Simulation summary

With r2SCAN+rVV10, we obtain for wurtzite ZnS with Ca on 33.3% of the cation sites (stress-free, one quasi-random Zn32Ca16S48 cell) an effective coordination of Zn atoms of 3.9, an average bond distance of Zn to its bonded neighbors of 2.350 Å, an effective coordination of Ca atoms of 4.4, an average bond distance of Ca to its bonded neighbors of 2.711 Å, an effective coordination of S atoms of 3.6 and an average bond distance of S to its bonded neighbors of 2.412 Å. With r2SCAN+rVV10, we obtain for the polar Pca2₁ phase of Hf0.5Zr0.5O2 with 3.12 cat.% Zn and 3.12 cat.% W (relaxed lattice parameters and positions (zero stress), one Hf15Zr15ZnWO64 SQS, no configurational averaging) an effective coordination of Zn atoms of 5.4, an average bond distance of Zn to its bonded neighbors of 2.126 Å, an effective coordination of Hf atoms of 6.7, an average bond distance of Hf to its bonded neighbors of 2.129 Å, an effective coordination of Zr atoms of 6.7 and an average bond distance of Zr to its bonded neighbors of 2.141 Å.